With r²SCAN on HSE06 geometries, we obtain for La on Zr's site next to W on Hf's site in HfZrO4 (Pc) (polar orthorhombic phase, Hf and Zr in alternate (001) planes, charge 0, spin 1/2, about C1 symmetry, nucleus: Zr with 7 O at 2.03 to 2.26 Å, 3.48 Å from the atom with the most spin) (remark: hardly checked against measurements for such a metal; the isotropic part lacks core polarization; in a test radical the isotropic part was over 25% off the all-electron value) an anisotropic component (A∥ − A_iso)/2 of the ⁹¹Zr hyperfine tensor of -0.36 MHz.

Calculations on the nitrogen–niobium complex (N_O–Nb_Zr) in monoclinic zirconia (P2₁/c) (charge -1, spin 1/2, on the O site with 4 Zr at a mean 2.21 Å, about C1 symmetry, nucleus: Zr with 7 O at 2.05 to 2.28 Å, 3.43 Å from the atom with the most spin) with PBEsol on HSE06 geometries (remark: hardly checked against measurements for such a metal; the isotropic part lacks core polarization) yield an anisotropic component (A∥ − A_iso)/2 of the ⁹¹Zr hyperfine tensor of 0.71 MHz.